DFT results

compound & space group & method & result & experiment \\
\hline
O$_3$Sr$_5$ & Cmcm & r2SCAN & density 3.94 g/cm³; energy above competing phases 216 meV/atom; cohesive energy 4.20 eV/atom & - \\
Co$_5$P$_3$Sr & Cmcm & r2SCAN & density 6.70 g/cm³; energy above competing phases 25 meV/atom; cohesive energy 4.55 eV/atom; states at Fermi level 0.35 per eV per atom & - \\
O$_5$RhSc$_2$ & C2/c & r2SCAN & density 5.07 g/cm³; energy above competing phases 96 meV/atom; cohesive energy 6.14 eV/atom; states at Fermi level 0.10 per eV per atom & - \\
YMg3AsP2 & P3m1 & r2SCAN+rVV10 & density 3.41 g/cm³; energy above competing phases 36 meV/atom; cohesive energy 3.92 eV/atom; states at Fermi level 0.04 per eV per atom & - \\
Ti3NbSe2 & P4mm & r2SCAN & density 5.71 g/cm³; energy above competing phases 62 meV/atom; cohesive energy 5.09 eV/atom; states at Fermi level 0.71 per eV per atom & - \\
BaCaPb2Sn2 & R-3m & r2SCAN & density 6.51 g/cm³; energy above competing phases 53 meV/atom; cohesive energy 3.26 eV/atom; states at Fermi level 0.04 per eV per atom & - \\
Au$_2$RuSe$_3$ & P$\bar{1}$ & r2SCAN+rVV10 & density 9.07 g/cm³; energy above competing phases 166 meV/atom; cohesive energy 3.88 eV/atom; states at Fermi level 0.13 per eV per atom & - \\
O$_5$V$_2$ & Cc & r2SCAN & density 3.21 g/cm³; energy above competing phases 15 meV/atom; cohesive energy 5.81 eV/atom & O5V2 (orthorhombic, Pmmn): cohesive energy = 3802 kJ/mol (atomization energy at 0 K); O5V2 (rhombic, Pmmn): density = 3.357 g/cm³ (291 K) \\
CaO$_3$V & P2$_1$/m & r2SCAN & density 3.17 g/cm³; cohesive energy 6.03 eV/atom & CaO3V (perovskite type, Pnma): density = 4.291 g/cm³ (X-ray cell volume) \\
MnMo$_2$Ru$_3$Zn$_2$ & Pn$\bar{3}$m & r2SCAN & density 10.08 g/cm³; energy above competing phases 45 meV/atom; cohesive energy 4.61 eV/atom; states at Fermi level 0.35 per eV per atom & - \\
Ga2MoO6 & P-1 & r2SCAN+U & density 5.63 g/cm³ & - \\
Lu4O5 & C2/m & r2SCAN & density 9.78 g/cm³; energy above competing phases 84 meV/atom; cohesive energy 6.99 eV/atom & - \\
Bi$_2$HfPdSe$_6$ & P$\bar{1}$ & r2SCAN+rVV10 & density 7.18 g/cm³; energy above competing phases 64 meV/atom; cohesive energy 3.94 eV/atom; states at Fermi level 0.17 per eV per atom & - \\
FIrO$_3$ & P2$_1$/c & r2SCAN+rVV10 & density 7.06 g/cm³; energy above competing phases 40 meV/atom; cohesive energy 4.26 eV/atom; states at Fermi level 0.39 per eV per atom & - \\
Mg$_3$S$_5$Sr$_2$ & Cmc2$_1$ & r2SCAN & density 2.78 g/cm³; energy above competing phases 36 meV/atom; cohesive energy 4.31 eV/atom & - \\
AuCu$_2$O$_3$ & C2 & r2SCAN & density 9.32 g/cm³; cohesive energy 3.81 eV/atom; states at Fermi level 0.58 per eV per atom & - \\